First-principles data

the reaction SiH2F* → SiHF* + H* on Si-terminated tetragonal MoSi2(112) / harmonic transition-state theory on optB88-vdW//rev-vdW-DF2 (remark: the same calculation in rev-vdW-DF2 missed its lab check on barriers; the path may rise further; only an estimate, as no saddle converged) / log10 kf(200 °C) in s⁻¹ 6.1 / log10 kf(300 °C) in s⁻¹ 7.1 / log10 kf(400 °C) in s⁻¹ 7.9 / lg(k_rev/s⁻¹) at 300 °C, site-normalised, unit coverages 5.5
HCl/RuAl(110) adsorption system with a bare substrate, coverage 1.00 per nm², reacted: split into Cl (on Al and Ru) and H (on Ru), 1 Cl-H bond opened / r²SCAN+rVV10 (remark: this method missed its lab check; other products may be lower) / reactive adsorption energy from the gas (negative if exothermic) -2.37 eV
alpha-Al2O3 (R-3c), C on Al's site, charge +3, spin 1, about C1 symmetry / DD-PBE0 on HSE06 geometries / integrated spin density summed over all Al sites -0.04 electrons / integrated spin density summed over all C sites 0.00 electrons / integrated spin density summed over all O sites 2.04 electrons
a-GaZnO (Ga:Zn = 1:2), O atom (neighbours Ga at 1.87 Å (which has 4 O), Zn at 1.98 Å (4 O), Zn at 2.03 Å (4 O), Zn at 2.15 Å (4 O); 2.49 Å from the defect) at interstitial H (charge 0; as H on metal; nearest metals Zn at 1.7 Å, Zn at 1.9 Å, Zn at 2.9 Å, Zn at 3.0 Å and Ga at 3.1 Å) / LAK on r²SCAN geometries (remark: a learned potential made the glass; this form is never the stable one in HSE06) / ¹⁷O isotropic hfcc -42.4 MHz / ¹⁷O hyperfine coupling Axx (smallest-magnitude principal value) -24.9 MHz / intermediate-magnitude principal component of the oxygen-17 hyperfine interaction -25.5 MHz / ¹⁷O hyperfine principal value (largest in magnitude) -76.9 MHz